* In4Ga3BAl2Sb10 (space group C2, monoclinic): LDA (remark: doubtful: it includes the strain energy of another functional's geometry) energy of mixing from In2Ga2AlSb5 and In2B2AlSb5 in the C2221 structure 1.924 meV/atom